Hf2SSe3 [P-3m1], P-3m1 order with 25% unlike pairs by PBE+D3(BJ) => shear modulus (Hill average) 27.80 GPa, Young's modulus (Hill average) 67.24 GPa, highest zone-centre vibration of the computed cell 308.9 cm⁻¹, energy relative to the P3m1 order 0.015 meV/atom, Poisson's ratio (Hill average) 0.209